Simulation summary

When a perovskite superlattice with SrTiO₃ and CaTiO₃ layered parallel to the (111) plane (3 and 1 cation planes in turn, stress-free, space group R3, pseudocubic axes a ≤ b ≤ c) is calculated with DFT-PBEsol (remark: the same calculation in PBEsol on the r2SCAN+rVV10 structure missed its lab check), the high-frequency dielectric constant along a is 6.03, the high-frequency dielectric constant along b is 6.03 and the c-axis electronic dielectric constant is 6.06.